Computed values

freestanding 2H-MoS2 (monolayer, 2% biaxial tensile strain) with one adsorbed Ni atom was studied in HSE06 (remark: such sites, shapes and spins missed their lab check), where its vertical distance of Ni above the outermost atomic plane, charge 0 equals 0.96 angstrom and its Bader charge of Ni for the defect in charge state 0 equals 0.32 e.

Ar at the Σ19 (116)[1-10] symmetric tilt grain boundary in bcc Mo (one solute atom per 0.61 nm²) was studied in PBEsol (remark: only its sign in r2SCAN was checked against measurements), where its change in ideal work of separation per segregant atom, Rice-Wang thermodynamic model, segregant remaining at its as-fractured site (negative if embrittling) equals -4.00 eV.

Within harmonic transition-state theory on r²SCAN+rVV10//rev-vdW-DF2, the reaction TiI4* + Al* → TiI3* + AlI* on Al-terminated γ-TiAl(110) precovered with 17.5 Al per nm² (1.37 nm² surface supercell) (remark: the same calculation in rev-vdW-DF2 missed its lab check on clean surfaces' barriers; the energy of spin polarization is rev-vdW-DF2's; an adsorbed state may be short-lived; it may split as it lands; the slab's lower magnetic state isn't used; may be too fast, as any rise to the separated fragments isn't counted) is found to have a base-10 logarithm of the per-site forward rate constant in s⁻¹ at 200 °C and unit coverages of 10.2, a base-10 logarithm of the per-site forward rate constant in s⁻¹ at 300 °C and unit coverages of 10.6 and a base-10 logarithm of the per-site forward rate constant in s⁻¹ at 400 °C and unit coverages of 10.9.

Within r²SCAN+rVV10, the band of the rock of CH3 bonded to Si (mixed with the bend of OH bonded to two Al; the highest in wavenumber of 3 such; 3 modes per cell) at the reacting site before the step O-SiMe3* + AlMe3 → O-AlMe2* + SiMe4 (earlier: SiMe3(NMe2) binds at O-H and loses NMe2 as HNMe2) on surface-hydroxylated α-Al2O3(0001) with bridge-bonded OH at an areal density of 15.3 nm⁻² (1.4 nm² supercell) is found to have an assigned motion's contribution to the vibrational band of 53 %.

Within rev-vdW-DF2, CH3CH2O* on CH2CHCH2-precovered Rh(111), 3.0 CH2CHCH2 nm⁻² (1.01 nm² surface supercell) is found to have a net atoms-in-molecules (AIM) charge of the adsorbate of -0.46 e, an adsorbate-induced work function change of -0.10 eV and a largest harmonic frequency of the adsorbed species of 3008 cm⁻¹.

Sn_2 supported on Si(100)(2×1)-H, two H per dimer (one on each dimer atom) (best structure from the search, no reaction with the substrate) was studied in rev-vdW-DF2 (remark: the same calculation in r2SCAN+rVV10 missed its lab check; the intact adatom is only metastable; rests on an intact structure that is metastable against reacting with the surface; the flat form isn't level), where its binding energy per atom relative to isolated adatoms (positive = bound) equals 0.82 eV and its dissociation energy for loss of one atom as an isolated adatom equals 1.64 eV.

Within r²SCAN, an O atom (bonded to 3 Ga and 1 Zn; 3.68 Å from the defect) at interstitial H (charge +1; as a hydroxyl; nearest metals Ga at 2.5 Å, Ga at 2.6 Å, Ga at 2.6 Å, Ga at 3.1 Å and Ga at 3.2 Å) in non-crystalline In–Ga–Zn oxide with [In]:[Ga]:[Zn] = 1:4:1 (remark: such values missed their lab check; a learned potential made the glass) is found to have a ¹⁷O quadrupolar coupling constant C_Q of 3.63 MHz and an electric field gradient asymmetry parameter of 0.78.

Within r²SCAN+rVV10 on rev-vdW-DF2 geometries, an ordered monolayer of the carboxylic acid C12H24O3 (R-COOH → RCOO* + H*, R = 11-hydroxyundecyl, H* on a surface anion) on clean GaN(10-10) (grafting density 4.06 molecules/nm², 2 per simulation cell) (remark: not checked against measurements) is found to have a ΔE_rxn per molecule (vs uncoated surface + gas, negative if favourable) of -4.27 eV.

Ta_Hf–H_i in polar orthorhombic hafnium(IV) oxide (Pca21) (charge -1, spin 1/2, about C1 symmetry, nucleus: O with 3 Hf at 2.08 to 2.45 Å, 1 H at 2.09 Å and 1 Ta at 2.20 Å, 2.2 Å from the atom with the most spin) was studied in HSE06 (remark: the electron may be partly the host's own), where its ¹⁷O Fermi contact term equals 0.36 MHz, its ¹⁷O anisotropic hfi parameter (A∥ − a)/2 equals -4.30 MHz, its ¹⁷O quadrupole coupling constant equals -1.58 MHz, its asymmetry parameter η equals 0.75, its site spin magnetisation (Voronoi-cell integration) equals 0.039 electrons and its PAW-sphere p spin population of the atom equals 0.008 electrons.

An O atom (in OH; bonded to H, and to In of the surface) of the adsorbed product of the step H2O → OH* + H* (H2O dissociates at a bond to H) on bare InP(110) (coverage 0.68 per nm²) was studied in HSE06 ΔSCF on r²SCAN+rVV10 geometries (remark: not checked against measurements; the product may have lower forms), where its shift in O 1s core ionisation energy relative to oxygen attached to 2 H in H2O gas equals -5.39 eV.

A Zn atom (neighbours O at 1.83, 1.88 and 1.99 Å; nearest metal Zn at 2.88 Å; 2.19 Å from the defect) at an O vacancy (charge +2; the missing O was bonded to 2 In and 1 Zn; nearest metals In at 2.1 Å, Zn at 2.2 Å, In at 2.3 Å, Zn at 2.6 Å and Zn at 3.2 Å) in amorphous In-Zn oxide (In:Zn = 1:2) was studied in r²SCAN (remark: such values missed their lab check; a learned potential made the glass), where its electric quadrupole interaction constant C_Q(⁶⁷Zn) equals 50.0 MHz and its electric field gradient asymmetry parameter equals 0.64.

P_Si–Si_Hf in zircon-type hafnium(IV) silicate (ground-state structure at each charge state q) was studied in r²SCAN (remark: not checked against measurements), where its charge-state -1 relaxation volume, Fermi level pinned to the valence band edge equals 7.4 Å³, its relaxation volume of the defect with charge -1, electron chemical potential at the CBM equals 3.5 Å³, its change in formation energy per unit tensile biaxial strain in the (001) plane for charge state -1 with the Fermi level at the valence band maximum equals -166 meV/%, its lowest slope of formation energy vs. tensile strain among defect orientations, uniaxial stress along [100], charge -1, Fermi level at the valence band maximum equals -83 meV/% and its formation energy change per unit tensile strain under [100] uniaxial stress, highest value over orientations, q = -1, E_F at the valence band maximum equals -74 meV/%.

chemisorbed O on ferromagnetic Co(0001) (O adlayer at 4.2 at./nm² (2 at./cell), energetically preferred site of the most weakly held atom, rest of the layer still on the surface) was studied in rev-vdW-DF2, where its lowest of the three O normal-mode frequencies in a rigid host equals 375 cm⁻¹, its O local vibrational mode (LVM) frequency, middle of three, host frozen equals 377 cm⁻¹ and its wavenumber ν̃ of the highest of three localised oxygen vibrations in a static lattice equals 498 cm⁻¹.

Within HSE06, F_O–Li_Ga in monoclinic gallium sesquioxide (charge +1, spin 1, on the Ga site with 4 O at a mean 1.84 Å and the O site with 3 Ga at a mean 1.91 Å, about Cs symmetry, nucleus: F with 1 Li at 1.88 Å and 2 Ga at 2.04 Å, part of the defect, 3.02 Å from the atom with the most spin) is found to have a site spin magnetisation (Voronoi-cell integration) of 0.002 electrons and a PAW-sphere p spin population of the atom of 0.002 electrons.

The reaction O-Co(iPr-amd)* + H2O → O-Co(OH)* + HiPr-amd (co-reactant's ligand exchange; following O-H* + Co(iPr-amd)2 → O-Co(iPr-amd)* + HiPr-amd; the grafted Co is bonded to one O and one OH of the surface; iPr-amd = N,N'-diisopropylacetamidinato) on hydroxylated (101) surface of α-cristobalite SiO2, 4.9 OH nm⁻², all single silanols (surface cell area 1.63 nm²) was studied in HSE06-D3(BJ)//r²SCAN+rVV10 (remark: r2SCAN+rVV10 missed its lab check on barriers; a lower path may exist; the reference surface isn't in its lowest form; the reference surface relaxed to a lower form), where its activation energy with respect to the adsorbed reactant equals 0.31 eV, its transition-state energy relative to the separated reactants equals -0.48 eV, its E_a,rev (from adsorbed products) equals 0.33 eV and its overall barrier height, largest energy difference between any state and a later, higher one, counting desorption equals 1.85 eV.

an C atom in an interstitial position near the boundary between nitrided SiO2 and 4H-SiC polar faces (5.4 Å into the 4H-SiC from interface 2, the C face, (000-1), of 4H-SiC against nitrided SiO2, bonded to 1 C + 2 Si at charge +2, bonded to 4 Si at charge -2) was studied in HSE06 (remark: one site in one model; this method missed its lab check), where its optical transition level for charge +1 → 0 above E_V of 4H-SiC equals 2.02 eV, its ionic relaxation energy in charge state 0 after a vertical transition from charge state +1 equals 0.53 eV, its optical transition level for charge 0 → +1 above E_V of 4H-SiC equals 1.01 eV, its ionic relaxation energy in charge state +1 after a vertical transition from charge state 0 equals 0.48 eV and its ΔQ = (Σ m_i ΔR_i²)^½ between charge states +1 and 0 equals 1.2 amu^½ Å.

Within r²SCAN, a metal with a share of the trapped electrons at an O vacancy (charge 0) in non-crystalline In–Ga–Zn oxide with [In]:[Ga]:[Zn] = 5:1:6 (remark: such values missed their lab check, which had only other elements; a learned potential made the glass; some sites may ionize in a larger cell; some sites include a lasting rearrangement of the glass) is found to have a mean magnitude of the ¹¹⁵In quadrupolar coupling constant C_Q over 26 sites where that atom is In of 242 MHz, a ¹¹⁵In quadrupole coupling e²qQ/h (C_Q), smallest magnitude among 26 sites occupied by In of 79 MHz, a highest absolute value of C_Q(¹¹⁵In) across 26 sites occupied by indium of 377 MHz, a standard deviation (1σ) of the magnitude of the ¹¹⁵In quadrupolar coupling constant C_Q over 26 In sites of 76 MHz, a mean absolute nuclear quadrupole coupling constant C_Q of indium-115 across the 14 sites with 3 bonded oxygen neighbours of 262 MHz and a mean absolute nuclear quadrupole coupling constant C_Q of indium-115 across the 9 sites with 4 bonded oxygen neighbours of 223 MHz.

Within rev-vdW-DF2, an ordered monolayer of the thiol C10H5F17S (R-SH → RS* + ½ H2, R = 1H,1H,2H,2H-perfluorodecyl) on (111) face of bare platinum (grafting density 2.5 molecules/nm², 1 per simulation cell) (remark: this kind of calculation missed its lab check) is found to have a height of the monolayer's topmost atom above that of the uncoated surface, excluding hydrogen atoms of 10.8 angstrom.

Within LAK on r²SCAN geometries, an O atom (bonded to 4 In; 3.63 Å from the defect) at an O vacancy (charge 0; the missing O was bonded to 4 In; nearest metals In at 1.9 Å, In at 2.0 Å, In at 2.4 Å, In at 2.5 Å and In at 3.6 Å) in In2O3 (amorphous) (remark: such values missed their lab check; a learned potential made the glass; it may ionize in a larger cell) is found to have a ¹⁷O quadrupolar coupling constant C_Q of 1.34 MHz.

Within r²SCAN+rVV10//rev-vdW-DF2, the reaction Ti(CH3)Cl3(g) + 2 SiHCl3(g) + 4 H2(g) → TiSi2(s) + CH4(g) + 9 HCl(g) (remark: this method missed its lab check, putting depositions too far uphill) is found to have an electronic contribution to the reaction energy of 6.19 eV, a ΔG at 200 °C with each gas at 1 bar of 4.42 eV, a ΔG at 300 °C with each gas at 1 bar of 4.04 eV and a ΔG at 400 °C with each gas at 1 bar of 3.66 eV.

substitutionally Cl-doped HfS2 (P-3m1, 1.04% of S sites, 3.1×10²⁰ cm⁻³) (bulk van der Waals crystal, ordered neutral dopants, lattice fixed at undoped-host r2SCAN+rVV10 values, 3m site) was studied in r²SCAN+rVV10 (remark: not checked against measurements), where its mean radius R_1 of the first coordination shell of Cl equals 2.690 angstrom, its displacement of the Cl atom from its ideal lattice site equals 0.00 angstrom and its average nearest-neighbor distance of the replaced atom in the undoped crystal equals 2.539 angstrom.

a shorted capacitor of wurtzite Al0.75Y0.25N (0001) between Hf(0001) electrodes (8 cation planes thick, ordered alloy with zigzag chains of the rarer cation, hcp Hf strained to fit the film, single domain) was studied in RPBE on r²SCAN+rVV10 geometries (remark: the same calculation in r2SCAN+rVV10 missed its lab check; the electrode is strained by up to 5.0%; an interface reacted; a band edge may be pinned at the Fermi level; includes any change in the interface's bonding), where its switching-induced shift of the electron injection barrier (P away from minus toward the electrode) equals -0.53 eV.

Within r²SCAN, Ag on Ti's site in rutile TiO2 (P42/mnm) (charge +1) (remark: such values missed their lab check; metastable, as the same atoms form a lower defect) is found to have an initial-state E_B(defective) − E_B(pristine) for O 1s, averaged over 6 atoms 2.0 Å from the defect center of 0.63 eV, an initial-state E_B(defective) − E_B(pristine) for O 1s, averaged over 4 atoms 3.5 Å from the defect center of 0.00 eV, an initial-state E_B(defective) − E_B(pristine) for O 1s, averaged over 3 atoms 3.6 Å from the defect center of 0.01 eV and an initial-state E_B(defective) − E_B(pristine) for O 1s, averaged over 2 atoms 4.1 Å from the defect center of -0.09 eV.

Within B3LYP-D4/C-PCM, the fourth intermediate in the aqueous cleavage of the Si-N bond of Si(NH2)F2-NHSiH3 (a cluster model of silicon nitride) by water (helped by NH3) (3 further explicit waters, etchant at 1 mol/L, associative path; at this point: adduct) is found to have a r(Si–N_leaving) of 1.837 angstrom.